{"compound": "cyclo-CCCH2CH2CCHCH2CH adsorption structure on Ru(0001)", "method": "rev-vdW-DF2", "shortest bond from adsorbate C to surface Ru [Å]": 2.05, "longest C-C bond length within the adsorbate [Å]": 1.55}